Calculated properties

| Formula | Space group | System | Method | Lowest optical phonon frequency at Γ (imaginary shown as negative) [cm⁻¹] |
|---|---|---|---|---|
| beta-MoB | Cmcm | +1% biaxial strain in the (010) plane, other dimensions held | r2SCAN meta-GGA | 192.6 |